First-principles data

r2SCAN+rVV10 gives nitrogen adatom on the clean TiC (100) surface (surface concentration 0.82E14 cm-2) (remark: a bond of the surface opens) a shortest N_ads–Ti_surf bond distance of 2.11 Å and a shortest N_ads–C_surf bond distance of 1.21 Å.